CoAl (space group Pm-3m), interstitial P, another low site, P next to 3 Co and 2 Al, host Co displaced off the lattice sites, 1.03 Å from the nearest ideal Co site
functional: r²SCAN
remark: run without spin, though r2SCAN would give the crystal moments
nearest P–Co separation: 1.91 Å
nearest P–Al separation: 2.17 Å